First-principles data

- orthorhombic AlInGa₂Sb₄ (No. 16), superlattice, 1/1 stacking: r2SCAN meta-GGA average nearest-neighbor distance around Al (CN = 6) 2.948 Å
- monoclinic YScAl₂N₄ (No. 8): r2SCAN meta-GGA average nearest-neighbor distance around Al (CN = 6) 2.178 Å